Simulation summary

Calculations on thermal ALD of TaN on N-terminated ε-TaN(10-11) from Ta(N(CH3)2)5, then (CH3)2NNH2 (doses: 10 Pa for 2 s then 100 Pa for 10 s, with 5 s purges) with a mean-field microkinetic model on optB88-vdW//rev-vdW-DF2 (worse than guessing on published processes) (remark: this model missed its lab check; the model lacks some of a nitride's states, so a lack of growth may be false; the model has no sink for the precursor's carbon, so any that stays limits growth; no growth of TaN; that may be false, as this functional puts deposition too far uphill) yield a net number of N atoms deposited per unit area per cycle at 100 °C of 0.00 atoms/nm² and a net number of Ta atoms deposited per unit area per cycle at 100 °C of 0.00 atoms/nm².